| Crystal | Case | Functional | E<sub>HOMO</sub> at R = 1.6 Å [eV] | E<sub>HOMO</sub> at R = 1.8 Å [eV] | E<sub>HOMO</sub> at R = 2 Å [eV] | E<sub>HOMO</sub> at R = 2.2 Å [eV] | E<sub>HOMO</sub> at R = 2.4 Å [eV] | E<sub>HOMO</sub> at R = 2.6 Å [eV] |
|---|---|---|---|---|---|---|---|---|
| isolated neutral Hf–Hg atom pair | lowest electronic state identified | scalar-relativistic r²SCAN | -4.07 | -3.79 | -3.64 | -4.22 | -4.16 | -4.08 |